## ordered In0.125Al0.875N (Cm), point defect Pd_Al, an ordered alloy, on the 2a site with 4 N neighbours at a mean 1.91 Å
HSE06 results
distance from the Pd atom to its nearest neighbour, N (charge -2): 2.18 Å
displacement of the Pd atom from the lattice site (charge -2): 0.10 Å
distance from the Pd atom to its nearest neighbour, N (charge -3): 2.21 Å
displacement of the Pd atom from the lattice site (charge -3): 0.45 Å